Task: estimate the LDA result for the NbOI2-type NbOCl2 monolayer (at +2% strain along the halogen-bridged axis with the other axis held, relaxed from a polar start) (remark: not checked against measurements).
Answer: 2D stress along the metal-oxygen chain axis (positive if tensile) 0.12 N/m and 2D stress along the halogen-bridged axis (positive if tensile) 1.31 N/m

Task: estimate the r2SCAN+rVV10 result for the NbOI2-type NbOBr2 monolayer (at +4% strain along the halogen-bridged axis with the other axis held, relaxed from a polar start) (remark: not checked against measurements).
Answer: 2D stress along the metal-oxygen chain axis (positive if tensile) 0.24 N/m and 2D stress along the halogen-bridged axis (positive if tensile) 2.67 N/m